formula, space group, case, method, result, observed
Sr₃MnO₅, "P4/nmm, No. 129", -, r²SCAN+U, maximum local magnetic moment 2.53 μB; volume magnetization μ_0M 0.00 T; E(lowest non-FM order) − E(FM) -65 meV per magnetic atom, -
Sr₆(O₂)₇, "P1̄, No. 2", -, r2SCAN, mass density 4.24 g cm⁻³; formation energy with respect to competing phases 51 meV atom⁻¹; cohesion energy 4.37 eV/atom, -
FePdSi, Pnma, -, r2SCAN, maximum local magnetic moment 2.32 μB; volume magnetization μ_0M 0.00 T; magnitude of the spin polarisation P at the Fermi energy 0.00 %; E(lowest non-FM order) − E(FM) -17 meV per magnetic atom, -
Co₂O₃, "R3̄c, No. 167", "(011̄2) facet, no spin", r2SCAN, surface energy per unit area 1.82 J m⁻², -
KFe2Se3, Cmcm, -, r²SCAN+rVV10, net magnetization 0.00 Bohr magnetons per atom, -
YMn3O5, P63/mmc, -, r2SCAN, spin-spiral stabilization energy relative to the most stable collinear configuration 5.3 meV per magnetic atom; spin-spiral twist rate q 690 ° per nm; spin-spiral period 5 Å, -
nitratine (NaNO3), R-3c, -, r2SCAN, K_0 33 GPa, bulk modulus = 26.7 GPa
Al₂CO, "R3̄m, No. 166", -, the RPA on formation and cohesion (on r²SCAN's orbitals), cohesive energy E_coh from ACFDT-RPA 5.52 eV/atom; formation energy in the random phase approximation -1.51 eV/atom, -
Mn(O2)(SO4)·7H2O, P-1, -, r²SCAN+U+rVV10, formation energy -1.14 eV/atom, -
VRu₃, "Pm3̄m, No. 221", (110) facet, r2SCAN, surface energy per unit area 2.73 J m⁻², -
Bi₃O₂SeSCl, "I4mm, No. 107", -, r²SCAN+rVV10, net magnetization 0.00 Bohr magnetons per atom, -
MnSn(OH)₆, "R3̄, No. 148", -, HSE06, computed minimum direct band gap 3.33 eV, -
Re₂RuZn₂P₃, "Pnma, No. 62", -, r²SCAN+rVV10, formation energy -0.32 eV/atom, -
CaNF, "P2/m, No. 10", -, r2SCAN, mass density 2.67 g cm⁻³; cohesion energy 4.91 eV/atom, -
Fe₉F₃₁, "Amm2, No. 38", -, r²SCAN+U, mass density 3.24 g cm⁻³; formation energy with respect to competing phases 7 meV atom⁻¹, -
CaBe4CN2, Amm2, (010) surface, r2SCAN, surface energy per unit area 1.73 J m⁻², -